Simulation summary

Task: estimate the PBEsol+D3 result for Ba2AuP (Fm-3m).
Answer: lowest zone-center optical phonon frequency (negative if imaginary) 67.96 cm^-1

Task: estimate the MACE-MPA-0 (machine-learned potential) result for delta-Al<sub>3</sub>Ni<sub>2</sub> (under uniaxial strain of -2% in the [11-20] direction).
Answer: lowest zone-center optical phonon frequency (negative if imaginary) 181.7 cm^-1